First-principles data

Within harmonic transition-state theory on RPBE//rev-vdW-DF2, CH<sub>3</sub>C(O)<sub>2</sub>CHC(CH<sub>3</sub>)O* + O* -> CH<sub>3</sub>C(O)<sub>2</sub>CHC(CH<sub>2</sub>)O* + OH* on Mo (111) is found to have a log10 k<sub>fwd</sub> (s⁻¹ per site, unit coverages) at 200 °C of 8.8, a log10 k<sub>fwd</sub> (s⁻¹ per site, unit coverages) at 300 °C of 9.4, a log10 k<sub>fwd</sub> (s⁻¹ per site, unit coverages) at 400 °C of 9.9 and a log₁₀(k_−1/s⁻¹), reverse step, per site with θ = 1 for each reacting adsorbate, T = 300 °C of 10.1.
Within harmonic transition-state theory on RPBE//rev-vdW-DF2, cyclo[CCHCH(O)CHCH]* → cyclo[CCCH(O)CHCH]* + H* on Ru(10-11) is found to have a log10(k<sub>1</sub>/s⁻¹), forward step, T = 200 °C of 3.9, a log10(k<sub>1</sub>/s⁻¹), forward step, T = 300 °C of 5.6, a log10(k<sub>1</sub>/s⁻¹), forward step, T = 400 °C of 6.7 and a log₁₀(k_−1/s⁻¹), reverse step, per site with θ = 1 for each reacting adsorbate, T = 300 °C of 7.7.